compound  symmetry  system  functional  remark  result
BaF$_2$ bulk  Fm-3m  etch reaction BaF2(s) + CH3OH(g) → BaF(OCH3)(g) + HF(g)  r2SCAN+rVV10  -  overall reaction energy per atom removed 4.80 eV
bare tetragonal SrTiO3(001), TiO2-ended  -  ordered monolayer of the amine C18H39N (R-NH2 → RNH2*, R = octadecyl), areal density 3.3 nm⁻², 1-molecule supercell  rev-vdW-DF2  not checked against measurements  reaction energy per molecule (from the uncoated surface and the gas, negative if favourable) -2.62 eV; reaction energy per area (from the uncoated surface and the gas, negative if favourable) -8.6 eV/nm²
borophosphosilicate glass with three B and two P to 14 Si (modelled as Si28B6P4O75)  -  reaction P=O + H2 → P(H)-OH of one molecule with one P=O bond, at one 1.45 Å bond picked for a low product, with the attacked P bonded to 4 O, and the double bond's O to 1 P  r2SCAN+rVV10  this method missed its lab check on reaction energies; the glass is a bond-switching model  free energy of reaction (each gas at 1 bar, 25 °C) 0.92 eV; free energy of reaction (each gas at 1 bar, 400 °C) 1.42 eV; free energy of reaction (each gas at 1 bar, 900 °C) 2.10 eV
an O vacancy with added 2 H near the interface of Al2O3 on GaN(0001)  -  2.7 Å into the amorphous Al2O3 from interface 1, the Ga face, (0001), of GaN against Al2O3  HISS  one site in one model; includes a wider rearrangement of the stack; a lower structure may be missing; not checked against measurements  binding energy (positive if bound) relative to 2 free H atoms (charge +2 before and after) 3.25 eV; binding energy (positive if bound) relative to 2 free H atoms (Fermi level at mid-gap of GaN) 3.25 eV
cubic Y$_2$O$_3$  -  (Al$_\text{Y}$–Al$_\text{Y}$) defect complex, charge -1, spin 1/2, on the Y site with 6 O at a mean 2.28 Å and the Y site with 6 O at a mean 2.28 Å, about C1 symmetry, nucleus: Y with 6 O at 2.23 to 2.39 Å, 3.76 Å from the atom with the most spin  r2SCAN on HSE06 geometries  -  net spin on the atom (in its Voronoi cell) 0.176 electrons
amorphous In-Ga-Zn oxide (In:Ga:Zn = 3:1:1)  -  O atom (neighbours Ga at 1.81 Å (which has 4 O), Zn at 1.99 Å (4 O), In at 2.17 Å (5 O); 2.47 Å from the defect) at an O vacancy (charge +2; the missing O was bonded to 2 In, 1 Ga and 1 Zn; nearest metals Zn at 2.3 Å, In at 2.5 Å, In at 2.7 Å, Ga at 2.9 Å and In at 3.1 Å)  r2SCAN with half a core hole  such values missed their lab check; a learned potential made the glass  shift of the onset of the O K-edge absorption (relative to the same atom without the defect) 0.02 eV; shift of the centroid of the O K-edge absorption (relative to the same atom without the defect) -0.11 eV
hexagonal MoP  P-6m2  vacancy-assisted Si migration, Mo-site species + V_Mo pair, chemical-potential range cut off by elemental precipitation or spontaneous vacancies, stability against other compounds not imposed  PBEsol on r2SCAN geometries  the same calculation in r2SCAN missed its lab check; a structure wasn't relaxed in its final electronic state; diffusion in real samples may be far faster  activation energy of diffusion with equilibrium vacancies (Mo-rich) 5.62 eV; activation energy of diffusion with equilibrium vacancies (P-rich) 4.09 eV
oxygen vacancy with an added chlorine atom near the interface of monoclinic HfO$_2$(001) deposited on amorphous SiO$_2$  -  0.2 Å from interface 1, on the monoclinic HfO$_2$ side  HISS  one site in one model; a metastable level in HSE06; the defect moves or rebonds away from this site; includes a wider rearrangement of the stack; its depth differs with its charge; the same calculation in HSE06 missed its lab check  transition level above valence band of monoclinic HfO2 (+1/0) 5.45 eV; transition level above valence band of monoclinic HfO2 (0/-1) 4.69 eV
Ti occupying Sc sites at the coincidence-lattice interface of Al$_3$Sc(111) against Ta-terminated TaN(0001) (WC structure)  -  solute on an Sc site 1.4 Å from the interface, one per 0.87 nm², 1:4 cell match, 0° rotation, TaN strain -1.6% and -1.6%  DFT-r2SCAN  not checked against measurements; an idealized interface, with no sites tried inside the TaN  segregation energy from a substitutional site in bulk Al3Sc (negative if bound) -0.36 eV
wurtzite-phase AlN in which 25% of the cations are replaced by magnesium and 25% by zirconium, with every second basal cation layer left undoped  -  fully relaxed Al$_{24}$Mg$_{12}$Zr$_{12}$N$_{48}$ supercell, single-domain  DFT-r2SCAN  the same calculation in r2SCAN+rVV10 missed its lab check  piezoelectric constant d33 17.4 pm/V; piezoelectric constant d31 -6.5 pm/V; piezoelectric constant d15 -5.4 pm/V; piezoelectric constant d33,f of a clamped film (along c) 9.92 pm/V
trigonal V$_2$N  P-31m  O$_\text{i}$ migration  DFT-r2SCAN  not checked against measurements  migration barrier for diffusion in three dimensions (without zero-point energy) 2.65 eV; migration barrier for diffusion in three dimensions (with zero-point energy) 2.64 eV
cleavage of nitrogen from surface-bound CH$_2$CH(CH$_2$)N, with CH$_2$CHCH$_2$ and N both staying adsorbed, on NiAl(100) terminated by aluminum  -  -  harmonic transition-state theory on optB88-vdW//rev-vdW-DF2  the same calculation in rev-vdW-DF2 missed its lab check on barriers  log10 of the forward rate constant in s⁻¹ (200 °C) 2.2; log10 of the forward rate constant in s⁻¹ (300 °C) 4.2; log10 of the forward rate constant in s⁻¹ (400 °C) 5.6; log10 of the backward rate constant in s⁻¹ (300 °C, per site at unit coverages) 0.1